First-principles data

Calculations on the gas-phase dissociative ionization e⁻ + BCl(NMe3) → BCl⁺ + NMe3 + 2 e⁻ with ωB97M-V//ωB97X-D3(BJ) (remark: not checked against measurements) yield a thermochemical threshold energy at 0 K of 10.44 eV.